crystal & system & theory & theoretical E$_g$ [eV] & measured \\
\hline
GaN & -2% biaxial strain in the (0001) plane & GW (G0W0 from PBEsol) & 3.25 & unstrained GaN (2H, P63mc): band gap 3.39 eV (direct) \\